DFT results

We ran r2SCAN+rVV10 on a free-standing (111) slab of monoclinic (P21/c) HfO2 with 4 cation layers (bare) (remark: not checked against measurements) and found that its surface stress along the 7.26 Å cell edge (tensile positive) is 4.92 N/m, its surface stress ⊥ 7.26 Å cell edge (+ tensile, − compressive) is 2.25 N/m and its shear surface stress along the 7.26 Å cell edge (absolute value) is 1.40 N/m. When a Hf atom (in C10H9ClHf; bonded to 10 C and Cl, and to 3 W of the surface) of reacted HfCp2Cl2 (split into C10H9ClHf (on W), H (on W) and Cl (on W)) on bare W(110) (coverage 0.88 per nm²) is calculated with r2SCAN on r2SCAN+rVV10 geometries (remark: other products may be lower), the ground-state Bader charge of Hf is 1.80 e, the Bader charge on Hf in the core-hole state, including the charge of the hole is 1.43 e and the number of electrons gained by the adsorbate on core-hole formation from Bader analysis, which overestimates the charge transfer is 1.15.